Calculated properties

Crystal; Symmetry; Functional; Result
NaLi3N; P3m1, trigonal; r²SCAN+rVV10, from the optical spectrum; plasma energy of the free electrons 3.10 eV
TlC2N3; Cmcm; HSE06 hybrid DFT; calculated band gap 3.4 eV
NaInTi2O6; Pmc21, orthorhombic; HSE06 hybrid DFT; "calculated least direct gap 4.48 eV; density 5.14 g/cm³; energy above competing phases 45 meV/atom"
KN3; C2/m, monoclinic; HSE06 hybrid DFT; calculated least direct gap 5.74 eV
LaRhSi; P213, cubic; DFT (PBEsol); "product of λ and the phonons' mean square energy 99 meV²; logarithmic mean energy of the phonons that couple 10.8 meV"
Cs7AuC58; P2/m; r2SCAN meta-GGA; magnetic moment 0.0 μB per atom
Pd3CuH2; P-4m2, tetragonal; isotropic Eliashberg theory in PBEsol; superconducting temperature by isotropic Eliashberg theory 0.0 K
BeGa2Te4; I-4, tetragonal; DD-r²SCANH with spin-orbit coupling; excess of the least direct gap over the band gap by DD-r2SCANH 0.31 eV
elpasolite Rb2NaBiF6; -; r²SCAN+rVV10; formation energy -2.9 eV per atom
TiMoC2; P63/mmc, hexagonal; phonons alone in PBEsol, at 300 K; mean free path of electrons at 300 K 24.5 nm
LiCuAl; Imma, orthorhombic; r2SCAN meta-GGA; magnetic moment 0.0 μB per atom
Pb2LuSbO6; C2/c, monoclinic; r2SCAN meta-GGA; volume 14 Å³ per atom